orthorhombic C3 Ti2 V1 [No. 71] by r²SCAN -> ρ 5.22 g cm⁻³, decomposition energy ΔEd (compound minus competing phases) 22 meV per atom, atomisation energy per atom 6.97 eV/atom, total density of states (TDOS) at EF 0.34 per eV per atom
monoclinic O5 Rb2 Ti2 [No. 12] by r2SCAN+U -> ρ 3.84 g cm⁻³, decomposition energy ΔEd (compound minus competing phases) -8 meV per atom
hexagonal Ag1 C32 Si31 V64 [No. 187] by r²SCAN -> ρ 5.35 g cm⁻³, decomposition energy ΔEd (compound minus competing phases) 50 meV per atom, atomisation energy per atom 5.97 eV/atom, total density of states (TDOS) at EF 0.49 per eV per atom
triclinic Cr1 O32 S8 Te7 [No. 1] by r²SCAN -> ρ 3.97 g cm⁻³, decomposition energy ΔEd (compound minus competing phases) 136 meV per atom, atomisation energy per atom 3.90 eV/atom
cubic Fe1 Pd1 Sb6 [No. 201] by r²SCAN -> ρ 7.52 g cm⁻³, decomposition energy ΔEd (compound minus competing phases) -17 meV per atom, atomisation energy per atom 3.15 eV/atom, total density of states (TDOS) at EF 0.00 per eV per atom
trigonal Co5 Ga1 Mn6 [No. 156] by r²SCAN -> ρ 8.04 g cm⁻³, decomposition energy ΔEd (compound minus competing phases) 50 meV per atom, atomisation energy per atom 3.99 eV/atom, total density of states (TDOS) at EF 0.48 per eV per atom
cubic Bi1 Nd1 [No. 225] by r²SCAN -> ρ 8.52 g cm⁻³, decomposition energy ΔEd (compound minus competing phases) -256 meV per atom, total density of states (TDOS) at EF 0.12 per eV per atom
hexagonal ordered GaTe0.25Se0.75 [No. 186] by r2SCAN+rVV10 -> ρ 5.15 g cm⁻³, decomposition energy ΔEd (compound minus competing phases) 25 meV per atom, atomisation energy per atom 3.43 eV/atom
tetragonal Ge1 S2 [No. 137] by r2SCAN+rVV10 -> ρ 3.42 g cm⁻³, decomposition energy ΔEd (compound minus competing phases) 26 meV per atom, atomisation energy per atom 3.78 eV/atom [expt.: Ge1 S2 (orthorhombic, Fdd2): density = 3.01 g/cm³ (298 K); Ge1 S2 (phase not stated): cohesive energy = 3.63 eV per atom (heats of formation)]
BaMg2Ag3 [Cmcm] by r²SCAN -> ρ 5.62 g cm⁻³, decomposition energy ΔEd (compound minus competing phases) 24 meV per atom, atomisation energy per atom 2.56 eV/atom, total density of states (TDOS) at EF 0.49 per eV per atom
Ti2Nb2C3 [R-3m] by r²SCAN -> ρ 6.36 g cm⁻³, decomposition energy ΔEd (compound minus competing phases) -5 meV per atom, atomisation energy per atom 7.27 eV/atom, total density of states (TDOS) at EF 0.21 per eV per atom
Sr2Pd4Zn5 [Fmmm] by r²SCAN -> ρ 7.18 g cm⁻³, decomposition energy ΔEd (compound minus competing phases) 26 meV per atom, atomisation energy per atom 3.04 eV/atom, total density of states (TDOS) at EF 0.29 per eV per atom
orthorhombic Ca1 Cu1 Sb1 [No. 71], spin-restricted by r²SCAN -> ρ 5.24 g cm⁻³, atomisation energy per atom 3.43 eV/atom, total density of states (TDOS) at EF 0.133 per eV per atom
monoclinic Nb3 Te2 [No. 12] by r2SCAN+rVV10 -> ρ 8.47 g cm⁻³, decomposition energy ΔEd (compound minus competing phases) 90 meV per atom, atomisation energy per atom 5.40 eV/atom, total density of states (TDOS) at EF 0.63 per eV per atom
monoclinic As1 La1 O3 [No. 11] by r2SCAN+rVV10 -> ρ 6.21 g cm⁻³, decomposition energy ΔEd (compound minus competing phases) -52 meV per atom, atomisation energy per atom 5.89 eV/atom
orthorhombic CsCu5S3 by r2SCAN+rVV10 -> ρ 5.55 g cm⁻³, decomposition energy ΔEd (compound minus competing phases) 0 meV per atom, atomisation energy per atom 3.89 eV/atom
Rb2Ga2Se3 [C2/m] by r2SCAN+rVV10 -> ρ 4.41 g cm⁻³, decomposition energy ΔEd (compound minus competing phases) 11 meV per atom, atomisation energy per atom 3.33 eV/atom
monoclinic Hg1 Mg2 Se3 [No. 9] by r²SCAN -> ρ 4.95 g cm⁻³, decomposition energy ΔEd (compound minus competing phases) 14 meV per atom, atomisation energy per atom 2.97 eV/atom
tetragonal Hf1 Mg2 Zr2 [No. 139] by r²SCAN -> ρ 5.99 g cm⁻³, decomposition energy ΔEd (compound minus competing phases) -3 meV per atom, atomisation energy per atom 4.26 eV/atom, total density of states (TDOS) at EF 0.69 per eV per atom
hexagonal C1 La3 Sb1 [No. 194] by r²SCAN -> ρ 6.63 g cm⁻³, decomposition energy ΔEd (compound minus competing phases) -3 meV per atom, atomisation energy per atom 5.16 eV/atom, total density of states (TDOS) at EF 0.72 per eV per atom
Pr2CuAg [P4/mmm] by r²SCAN -> ρ 7.51 g cm⁻³, decomposition energy ΔEd (compound minus competing phases) 34 meV per atom, total density of states (TDOS) at EF 0.81 per eV per atom
orthorhombic Sb1 Si11 Y20 [No. 38] by r²SCAN -> ρ 4.59 g cm⁻³, decomposition energy ΔEd (compound minus competing phases) 3 meV per atom, atomisation energy per atom 5.07 eV/atom, total density of states (TDOS) at EF 0.52 per eV per atom
orthorhombic B6 Ni12 Sc1 [No. 36] by r²SCAN -> ρ 7.30 g cm⁻³, decomposition energy ΔEd (compound minus competing phases) 18 meV per atom, atomisation energy per atom 5.46 eV/atom, total density of states (TDOS) at EF 0.45 per eV per atom
cubic Al3 Zn1 [No. 221] by r²SCAN -> ρ 3.87 g cm⁻³, decomposition energy ΔEd (compound minus competing phases) 41 meV per atom, atomisation energy per atom 3.02 eV/atom, total density of states (TDOS) at EF 0.35 per eV per atom
tetragonal La1 O1 Sn1 [No. 129] by HSE06+D3 -> ρ 6.82 g cm⁻³, decomposition energy ΔEd (compound minus competing phases) -10 meV per atom
rhombohedral Ca1 N2 Zr1 [No. 166] by r²SCAN -> ρ 4.98 g cm⁻³, decomposition energy ΔEd (compound minus competing phases) -158 meV per atom, atomisation energy per atom 6.10 eV/atom
K3BiTe3 [P213] by r2SCAN+rVV10 -> ρ 4.33 g cm⁻³, decomposition energy ΔEd (compound minus competing phases) -14 meV per atom, atomisation energy per atom 2.77 eV/atom
tetragonal Ga1 Na1 Te4 Zn2 [No. 121] by r2SCAN+rVV10 -> ρ 4.96 g cm⁻³, decomposition energy ΔEd (compound minus competing phases) 59 meV per atom, atomisation energy per atom 2.75 eV/atom
K2HgSnSe4 [I-42m] by r2SCAN+rVV10 -> ρ 5.28 g cm⁻³, decomposition energy ΔEd (compound minus competing phases) -26 meV per atom, atomisation energy per atom 2.99 eV/atom [expt.: K2HgSnSe4 (tetragonal): density = 5.237 g/cm³ (X-ray density)]
monoclinic Ca1 O5 Te2 [No. 14] by r²SCAN -> ρ 4.56 g cm⁻³, decomposition energy ΔEd (compound minus competing phases) -15 meV per atom, atomisation energy per atom 4.36 eV/atom
monoclinic GaAl7C32N16H32Br24 [No. 5] by r2SCAN+D4 -> ρ 2.71 g cm⁻³, decomposition energy ΔEd (compound minus competing phases) 202 meV per atom
tetragonal In1 Li1 O4 Pb1 [No. 95] by r2SCAN+rVV10 -> ρ 6.97 g cm⁻³, decomposition energy ΔEd (compound minus competing phases) 21 meV per atom, atomisation energy per atom 4.26 eV/atom